Computed values

Task: estimate the rev-vdW-DF2 result for the reaction IrI2* → IrI* + I* on Ir(111).
Answer: d(Ir–I) at the transition state for the bond being cleaved 3.05 Å, imaginary frequency of the transition state (magnitude, rigid slab) 33 1/cm, net QTAIM charge on the adsorbate in the transition state -0.07 e and ΔE_ZPE‡ for the forward reaction -0.01 eV